At the PET-OMat-S (machine-learned potential) level, GeSi₃C₃Sn in P3m1 shows an elastic constant C44 of 76.21 GPa.